Calculated properties

formula & symmetry & system & theory & remark & result \\
\hline
RuCo$_2$PtAl$_4$ & R-3m, no. 166 & - & PBEsol & - & C$_{33}$ 364.9 GPa; C$_{44}$ 85.63 GPa; isotropic Poisson ratio (VRH) 0.296; polycrystalline longitudinal sound velocity 6.167 km s⁻¹; polycrystalline shear wave velocity 3.321 km s⁻¹; Debye characteristic temperature from elastic data 475.7 K \\
MgMnRhPt & - & (110) thin film, thickness ≈ 9 Å & HISS & - & calculated band gap E$_g$ 0.00 eV \\
MgCd$_6$ZnSe$_8$ & I-4m2, no. 119 & neutral Zn on the Cd site, vs. pure elements, 32 atoms/cell & HSE06 & doubtful: it includes the strain energy of another functional's geometry & E$_{form}$ -0.13 eV \\
La$_2$Ir$_3$AgGa$_4$ & P-4m2, no. 115 & neutral La on the Ga site (site 2 of 3), vs. pure elements, 30 atoms/cell & r²SCAN+rVV10 & - & E$_{form}$ 0.77 eV \\
NiGaO3 & R-3 & - & HSE06 & doubtful: the run may have ended in a false, metastable or unconverged electronic or spin state & D(E) averaged from about 0.2 eV below to about 0.2 eV above E$_F$ 0.165 states/eV per atom; spin polarisation near the Fermi level 100 %; largest local spin magnetic moment μ$_{spin}$ 1.195 Bohr magnetons \\
CsZnInCl6 & P312 & (11-20) surface, 6.5 Å film & HSEsol & - & VBM depth below vacuum 8.44 eV \\
In$_3$Ga$_2$P$_2$Sb$_3$ & Cm, no. 8 & - & HISS & - & calculated energy gap between occupied and unoccupied states 0.041 eV \\
Rb$_2$OsO$_4$(101) surface & I-42m, no. 121 & d$_{slab}$ = 10.2 Å & HSE06 & - & surface energy σ 0.11 J/m2 \\